Simulation summary

WN (Pm-3m), La on W's site, rich limits set by the pure elements or spontaneous vacancies, ignoring other compounds; PBEsol on r2SCAN geometries (remark: not checked against measurements); dissolution energy of La from bulk La (W-rich) 4.12 eV; dissolution energy of La from bulk La (N-rich) 3.03 eV
gas-phase ligand exchange Ru(acac)2(CO)2 + BH3 → RuH(acac)(CO)2 + BH2OC(CH3)(CHC(CH3)(O)), acac: acetylacetonate; ωB97X-D3(BJ); singlet TS entropy with respect to the isolated reactants (step 2 of 2, 298 K, 1 bar) -147.4 J/(mol K); ZPE contribution to ΔH‡ referenced to infinitely separated reactants (singlet channel, step 2 of 2) 10.6 kJ mol⁻¹
SiO2(101) (α-cristobalite, single SiOH: 4.9 nm⁻²), Ti atom (in C9H21O3Ti; bonded to 3 O, and to O of the surface) of the adsorbed product of the step O-SiMe3* + Ti(OiPr)4 → O-Ti(OiPr)3* + SiMe3(OiPr) (earlier: SiMe3(NMe2) binds at O-H and loses NMe2 as HNMe2), at a coverage of 0.61/nm²; r2SCAN on r2SCAN+rVV10 geometries (remark: the product may have lower forms); ground-state QTAIM charge of Ti 2.24 e; final-state partial charge on Ti from Bader analysis, including the charge of the core hole 2.03 e; increase in the adsorbate's Bader electron population with the core hole (an overestimate of the charge transfer) 0.30
Ge(001)-(2×1):Cl surface, apart from the reacting sites, reaction Ga(CH3)3(g) → Ga(CH3)2* + CH3* (dissociative adsorption) at the two atoms of one dimer (bare Ge and bare Ge), surface supercell of 2.56 nm²; rev-vdW-DF2//r2SCAN+rVV10 (remark: not checked against measurements); energy of reaction, from isolated reactants to product -2.15 eV
amorphous In-Ga-Zn oxide (In:Ga:Zn = 1:1:2), O atom (bonded to 1 In, 2 Ga and 1 Zn; 3.10 Å from the defect) at interstitial H (charge -1; as H on metal; nearest metals Zn at 1.6 Å, Ga at 1.7 Å, Ga at 3.5 Å, In at 3.5 Å and In at 3.6 Å); LAK on r2SCAN geometries (remark: such values missed their lab check; a learned potential made the glass; usually not the lowest form at this charge); C_Q (e²qQ/h) of ¹⁷O 3.55 MHz
hafnium (Hf) (P63/mmc), C interstitial at the (0001) I2 stacking fault; DFT-r2SCAN (remark: not checked against measurements); E_seg at the most favorable fault site, negative for attraction to the fault -0.119 eV
subsurface interstitial F under the Cu(100) surface, the most weakly bound atom of an adsorbed layer of 5.1 F atoms/nm² (3 per cell), with the others left on the surface, most stable site 2.15 to 4.3 Å deep; r2SCAN+rVV10 on rescaled rev-vdW-DF2 geometries (remark: the same calculation in rev-vdW-DF2 missed its lab check on pure metals; metastable, as a structure with another adatom moved lies lower); relative energy (on-surface fluorine taken as zero) 3.18 eV
2H-WS2 (space group P63/mmc) doped with 2.3×10²¹ cm⁻³ chlorine occupying 6.25% of the sulfur sites, bulk van der Waals crystal, ordered neutral dopants, lattice fixed at undoped-host r2SCAN+rVV10 values, 3m site, without spin-orbit coupling; r2SCAN on r2SCAN+rVV10 geometries (remark: not checked against measurements); computed bandgap of the undoped material 1.149 eV
short-circuited ZrB2(0001)/ZrO2(001)/ZrB2(0001) capacitor with a polar Pca2_1 film and Zr-terminated electrodes, 8-cation-layer film, ZrB2 (AlB2 structure) strained to the film lattice, abrupt monodomain model, polarization referenced to the cubic fluorite phase and pointing from the first layer to the last; r2SCAN+rVV10 (remark: not checked against measurements; the film became distorted at an interface); layer-resolved density of states at EF for cation layer 1 0.092 per eV per cation; layer-resolved density of states at EF for cation layer 2 0.0098 per eV per cation; layer-resolved density of states at EF for cation layer 3 0.0016 per eV per cation; layer-resolved density of states at EF for cation layer 4 0.00034 per eV per cation; layer-resolved density of states at EF for cation layer 5 0.0013 per eV per cation; layer-resolved density of states at EF for cation layer 6 0.019 per eV per cation
aluminum (Al) (Fm-3m), complex of substitutional Cu_Al with off-centre S_Al, 108-site cell, d_pair = 4.10 Å, site-to-site distance 4.88 Å, 2 host neighbors in common, CN(S–Al) = 3; RPBE on rescaled r2SCAN geometries (remark: the same calculation in r2SCAN missed its lab check on indium's pairs in Cu and Ag; may include binding to the vacancy beside S; may not be converged with the k-mesh); E_bind (> 0 attractive, < 0 repulsive) 0.011 eV
hafnium-doped In2O3 (Ia-3) containing 4.8×10²⁰ cm⁻³ of substitutional Hf_In (1.56% of that sublattice), neutral dopant in a periodic supercell, site coordinated by 6 O, undoped r2SCAN lattice parameters, site symmetry 2, without SOC; LAK on r2SCAN geometries (remark: the same calculation in HSE06 missed its lab check; another form is close in energy, and other methods may prefer it); Fermi level position with respect to the valence band edge (EF − Ev) 2.755 eV; increase in the optical gap ΔEg,opt 0.846 eV; m*e,opt 0.339 m_e; ωp (unscreened) 1.39 eV
amorphous InGaZnO4 (cooled at 3 K/ps), O atom (neighbours Ga at 1.90 Å (which has 4 O), Zn at 1.95 Å (4 O), In at 2.18 Å (5 O), In at 2.36 Å (6 O); 2.63 Å from the defect) at an O vacancy (charge 0; the missing O was bonded to 1 In, 1 Ga and 2 Zn; nearest metals Ga at 1.5 Å, Zn at 1.5 Å, In at 2.2 Å, Zn at 2.5 Å and Zn at 3.6 Å), 1 eV broadening, energy scale calibrated to ZnO's measured peak; r2SCAN with a full core hole (remark: such values missed their lab check; a learned potential made the glass); oxygen K-edge photoabsorption onset (defined by σ reaching 0.25 Mb) 532.24 eV; center of gravity of the O K-edge absorption from 528 to 548 eV 538.47 eV; energy position of peak 1 of 2 in the O K-edge X-ray absorption near-edge structure 534.4 eV; absorption peak position E_peak at the O K edge (peak 2 of 2) 537.8 eV
homogeneous gas-phase protolytic reaction between TiI4 and CH3CH2OH producing Ti(CH3CH2O)I3 and HI; CCSD(T)//ωB97X-D3(BJ) (remark: the same calculation in ωB97M-V missed its lab check on transition metals' reaction enthalpies); reaction enthalpy ΔHr (298 K) -25.9 kJ mol⁻¹
a-Ga2O3 with interstitial H, 180-atom supercell, sample 6; HSE06 (relaxed in HSE06) + transition-state theory with r2SCAN prefactors (remark: a learned potential made the glass; the activation energy is too high, to judge by measurements); common logarithm of the defect's diffusion coefficient in cm² s⁻¹, charge state +1, 100 °C -22.7; common logarithm of the defect's diffusion coefficient in cm² s⁻¹, charge state +1, 200 °C -18.3; common logarithm of the defect's diffusion coefficient in cm² s⁻¹, charge state +1, 300 °C -15.4; common logarithm of the defect's diffusion coefficient in cm² s⁻¹, charge state +1, 400 °C -13.3
niobium nitride (NbN) (P-6m2), Ag diffusion by exchange with a vacancy, N-site species + V_N pair, chemical-potential range cut off by elemental precipitation or spontaneous vacancies, stability against other compounds not imposed; RPBE on r2SCAN geometries (remark: the same calculation in r2SCAN missed its lab check; an upper bound; diffusion in real samples may be far faster); Ea for diffusion, equilibrium cv, Nb-rich 3.82 eV; Ea for diffusion, equilibrium cv, N-rich 5.73 eV
a-InGaO (In:Ga = 1:2), Ga atom (bonded to 4 O; 3.46 Å from the defect) at an O vacancy holding two H (charge +2; as one H on metal and a hydroxyl; the missing O was bonded to 3 Ga; nearest metals Ga at 1.8 Å, Ga at 2.3 Å, Ga at 2.7 Å, Ga at 3.0 Å and Ga at 3.0 Å); LAK on r2SCAN geometries (remark: such values missed their lab check; a learned potential made the glass); ⁷¹Ga quadrupolar coupling constant C_Q -17.0 MHz
reaction Ir(cod)(Cp)* + O* → Ir(cyclo[CCHCHCHCH])(cod)* + OH* on Ir(211), cod: 1,5-cyclooctadiene; r2SCAN+rVV10//rev-vdW-DF2 (remark: the same calculation in rev-vdW-DF2 missed its lab check; an adsorbate's ring lies on the surface, and has nearly left its metal; the barrier may be far too high, as the path may not begin at the reactant's lowest pose); activation energy Ea (reference: reactants adsorbed separately) 1.60 eV
bond cleavage in adsorbed SiBr3Cl yielding SiBr3* + Cl* on the Mo/Si termination of tetragonal MoSi2(110); rev-vdW-DF2 (remark: this method missed its lab check; the barrier may be too low, as DFT didn't follow the whole path); activation barrier relative to the adsorbed reactant 0.41 eV; transition-state level on the energy profile, with the gas-phase reactant as zero -2.07 eV
interstitial boron at the coincidence boundary between IrAl(110) and the Ta-terminated (0001) surface of WC-type TaN, 1 solute per 1.14 nm², 9:16 surface unit cell match, twist angle 5.9°, TaN strain -0.4% and -4.2%; DFT-r2SCAN (remark: this method missed its lab check; an idealized interface, with no sites tried inside the TaN; the host has moments that may be an artifact; the conductor would break within itself first); solute-induced change in the work of separation per solute atom in the Rice-Wang model, solute on the TaN side after fracture (negative = embrittling) 0.01 eV; ΔW_sep/A, solute on the TaN fracture surface 0.00 J/m²
the reaction Hf(CH3O)(MeCp)2(CH3)(NH3)* → Hf(CH3O)(MeCp)2(NH3)* + CH3* on Hf/N-terminated HfN(100); rev-vdW-DF2 (remark: this method missed its lab check); activation barrier relative to the adsorbed reactant 1.34 eV
cubic Y2O3 (Ia-3), interstitial H next to interstitial O, charge +1, C1 symmetry, local vibrational mode: the highest of 4, mainly a stretch of O-H; DFT-r2SCAN (remark: the structure may be metastable in r2SCAN; rough, as the stretch pulls hard on its neighbours); Δω_harm (H→D at the defect) -901.8 cm-1; harmonic isotopic frequency ratio ω_H/ωD (D substituted for the H atom of the defect) 1.373; harmonic isotopic shift on replacing ¹⁶O with ¹⁸O at a site 0.99 Å from the defect's H -11.0 cm-1
gas-phase dissociation Mg(NEtMe)2⁻ → Mg(NEtMe) + NEtMe⁻; ωB97M-V//ωB97X-D3(BJ) (remark: not checked against measurements); ΔE_diss(0 K) 2.65 eV
near-interfacial V_O (H added) in SiO2/Si(001), at a depth of 0.5 Å in amorphous SiO2 from interface 1; DFT-HSE06 (remark: one site in one model; the defect moves or rebonds away from this site; not checked against measurements); E_bind(H) referenced to H interstitial 2.3 Å deep in a-SiO2, EF = EC of Si, positive for binding 0.22 eV
the reaction TiCpCl3(g) + 7/2 SiH2Cl2(g) → TiSi2(s) + 3/2 SiCl2(g) + 5/2 C2H2(g) + 7 HCl(g); RPBE//rev-vdW-DF2 (remark: this method missed its lab check, putting depositions too far uphill); reaction energy from total electronic energies 12.54 eV; ΔG_rxn (200 °C, each gas at 1 bar) 7.70 eV; ΔG_rxn (300 °C, each gas at 1 bar) 6.79 eV; ΔG_rxn (400 °C, each gas at 1 bar) 5.87 eV
initially bare W(110), then modified (added H: 7.1 per nm²), recoil ejection of W from the surface, kick along the outward normal to the W atom, which has 10 W-W and 3 W-H bonds to the surface and lies 1.07 Å below the highest atom, 0.85 nm² cell at 0 K; DFT-r2SCAN; average W-W bond length to the surface before the kick 2.91 Å; pre-kick mean W-H bond length to the surface 1.97 Å; pre-kick Bader charge of the kicked W 0.35 e; mean Bader charge on the bonded H neighbors before the kick -0.43 e; mean Bader charge on the bonded W neighbors before the kick 0.12 e
Mn at the Ir(111)/TaN(0001) coincidence interface with N-terminated WC-type TaN, 1 solute per 1.02 nm², 16:13 surface unit cell match, twist angle 13.9°, TaN strain 2.7% and 2.7%; DFT-PBEsol (remark: the same calculation in r2SCAN missed its lab check; an idealized interface, with no sites tried inside the TaN; the fracture surfaces are metastable); solute-induced change in the work of separation per solute atom in the Rice-Wang model, solute on the TaN side after fracture (negative = embrittling) 0.59 eV
Ni(CH2CHCH2)2 adsorbed on the CH3CH(CH2)CH3-precovered (2.1 nm⁻²), Al/Ni-terminated NiAl(110) surface, A = 0.94 nm²; r2SCAN+rVV10//rev-vdW-DF2 (remark: the same calculation in rev-vdW-DF2 missed its lab check on clean surfaces); chemisorption or physisorption energy (negative if bound) -1.31 eV; ΔE_ads relative to the clean surface (positive = weaker adsorption) -0.21 eV
hydroxylated hexagonal La2O3(0001), with 10.0 OH per nm², reaction O-AlMe2* + H2O → O-AlMe(OH)* + CH4 (co-reactant's ligand exchange; following O-H* + AlMe3 → O-AlMe2* + CH4; the grafted Al is bonded to one O and one OH of the surface), 1.20 nm² cell; rev-vdW-DF2//r2SCAN+rVV10 (remark: r2SCAN+rVV10 missed its lab check on barriers; a higher saddle may lie on the way; the barrier may be largely the molecule's release from another site); activation energy from the adsorbed state 1.15 eV; ETS relative to separated reactants 0.22 eV; activation energy of the reverse reaction starting from the adsorbed products 2.00 eV
diffusion of Mg along the (10-11)[1-210] symmetric tilt GB in hcp Ru; DFT-PBEsol (remark: the same calculation in r2SCAN missed its lab check); E_segr vs the solute in its ground-state site in bulk Ru (<0 = bound) -0.33 eV
In2O3 in the amorphous phase, In atom (bonded to 5 O; 3.56 Å from the defect) at an O vacancy (charge +2; the missing O was bonded to 4 In; nearest metals In at 2.5 Å, In at 2.5 Å, In at 2.5 Å, In at 2.7 Å and In at 3.5 Å); LAK on r2SCAN geometries (remark: such values missed their lab check, which had only other elements; a learned potential made the glass); quadrupole coupling constant C_Q of ¹¹⁵In 242 MHz
Rh (Fm-3m), randomly placed Mg atoms on Rh sites, 12.0 per 100 lattice sites; DFT-PBEsol; density of states at the Fermi level 1.2 states/(eV atom)
dissociation of adsorbed SiH2I2 into adsorbed SiHI2 and H on the F-covered, Si-terminated TaSi2(10-12) surface (15.7 F nm⁻²), A = 1.53 nm²; harmonic transition-state theory on optB88-vdW//rev-vdW-DF2 (remark: the same calculation in rev-vdW-DF2 missed its lab check on clean surfaces' barriers; the surface itself rearranges; it may split as it lands; the layer has a lower arrangement that the search missed; the layer rearranges into a lower form than its reference; the search may have missed a lower arrangement of the layer; may include a further rebuilding of the surface); log10 of the forward rate constant in s⁻¹ at 200 °C 0.1; log10 of the forward rate constant in s⁻¹ at 300 °C 2.2; log10 of the forward rate constant in s⁻¹ at 400 °C 3.7